Simulation summary

| compound | space group | system | method | remark | result |
|---|---|---|---|---|---|
| Ag2Hg2P2Se3S5 | P1 | - | PET-OMAD-S+D3(BJ) (machine-learned potential) | - | polycrystalline transverse sound velocity 1.760 km s⁻¹; Debye temperature from elastic constants 212.6 K |
| Ta$_{5}$NbCd$_{3}$Ag intermetallic | Amm2 | - | PET-MAD-S 1.6 (machine-learned potential) | - | polycrystalline transverse sound velocity 2.031 km s⁻¹; Debye temperature from elastic constants 255.7 K |
| AlIn$_{2}$BNP$_{3}$ | Cm | - | MACE-MPA-0 (machine-learned potential) | - | K$_{0}$ 66 GPa |
| FrRb2TaO4 | I-42m | - | HSE06+BSE | - | binding energy of the first direct exciton 0.879 eV; 589 nm refractive index with excitonic contributions included 1.751 |
| V$_{2}$CGe | R3m | - | rSCAN | - | ΔH$_{f}$ -0.5 eV/atom |
| Ge$_{2}$Bi$_{2}$O$_{5}$ | P-3m1 | - | rVV10 | - | cell volume per atom 16 Å^3/atom |
| LiTlS (lithium thallium sulfide) | P3m1 | - | DFT-r2SCAN | - | ΔH$_{f}$ -0.9 eV/atom |
| CSi$_{3}$ | P-6m2 | +2.25% biaxial strain in (0001), no Poisson relaxation | DFT-PBEsol | without LO-TO splitting | highest phonon wavenumber at q = 0 (without LO–TO splitting) 724 cm^-1 |
| Cu2Ga2SeTe3 | C2 | -1.2% biaxial strain in the (001) plane | DFT-r2SCAN | without LO-TO splitting | highest phonon wavenumber at q = 0 (without LO–TO splitting) 228 cm^-1 |
| ScZrNi4Ga2 | P-6m2 | - | DFT-HSE06 | - | computed band gap 0.0 eV |
| Li$_{3}$YAs$_{2}$ (lithium yttrium arsenide) | C2/m | - | DFT-r2SCAN | - | cell volume per atom 17 Å^3/atom |
| ZrNiP (zirconium nickel phosphide) | P6$_{3}$/mmc | - | DFT-r2SCAN | - | calculated density 6.801 g/cm^3; avg. NN distance r$_{NN}$ 2.378 Å; cell length a 3.729 Å; lattice parameter c 7.336 Å; average of the 12 shortest interatomic distances from the Zr site 2.828 Å |